Computed values

(0001) plane of graphite, one impact of a neutral 42 eV Ar atom, incident along the normal, on a line that passes 0.70 Å from C at the top and 0.72 Å from C at the top, slab at 0 K, at the moment of the greatest force on the projectile / RPBE on r²SCAN geometries (remark: not checked against measurements; one trajectory, not a mean) / potential energy (relative to the slab at rest and the projectile far away): 20.10 eV
bare Pt(111) surface, one impact of a neutral 6.8 eV Xe atom, at peak projectile force in an impact at 30° to the surface normal on a slab at 0 K, incoming line at perpendicular distances of 1.18 and 1.58 Å from two uppermost Pt atoms / r2SCAN meta-GGA (remark: not checked against measurements; one trajectory, not a mean) / potential energy (relative to the slab at rest and the projectile far away): 3.50 eV
clean Si(100) surface with the p(2×2) buckled-dimer reconstruction, one impact of a neutral 12 eV He atom, incident along the normal, aimed at a point 0.1 Å from the middle of the widest gap between the top atoms, on a line that passes 2.00 Å from Si 1.4 Å below the top and 0.10 Å from Si 2.7 Å below the top, slab at 0 K, at the moment of the greatest force on the projectile / r²SCAN+rVV10 on r²SCAN geometries (remark: not checked against measurements; one trajectory, not a mean) / potential energy (relative to the slab at rest and the projectile far away): 10.63 eV
amorphous SiO2 with free OH at a surface density of 1.4 groups/nm², one impact of a neutral 5 eV H atom, incident along the normal, aimed at a point 0.1 Å from the highest Si atom, on a line that passes 1.28 Å from O at the top and 1.96 Å from H 0.1 Å above the top, slab at 0 K, at the moment of the greatest force on the projectile / PBEsol on r²SCAN geometries (remark: not checked against measurements; one trajectory, not a mean; a learned potential made the glass) / potential energy (relative to the slab at rest and the projectile far away): 4.21 eV
bare Cu(111) surface, one impact of a neutral 50 eV Ar atom, incident along the normal, on a line that passes 0.71 Å from Cu at the top and 1.90 Å from Cu at the top, slab at 0 K, at the moment of the greatest force on the projectile / r2SCAN meta-GGA (remark: not checked against measurements; one trajectory, not a mean) / potential energy (relative to the slab at rest and the projectile far away): 23.87 eV
bare W(100) surface, one impact of a neutral 8 eV He atom, incident along the normal, on a line that passes 1.19 Å from W at the top and 1.11 Å from W 1.5 Å below the top, slab at 0 K, at the moment of the greatest force on the projectile / RPBE on r²SCAN geometries (remark: not checked against measurements; one trajectory, not a mean) / potential energy (relative to the slab at rest and the projectile far away): 4.32 eV
clean m-HfO2(-111), one impact of a neutral 50 eV Ar atom, incident along the normal, on a line that passes 0.83 Å from O 1.0 Å below the top and 1.46 Å from Hf 1.5 Å below the top, slab at 0 K, at the moment of the greatest force on the projectile / r2SCAN meta-GGA (remark: not checked against measurements; one trajectory, not a mean) / potential energy (relative to the slab at rest and the projectile far away): 22.60 eV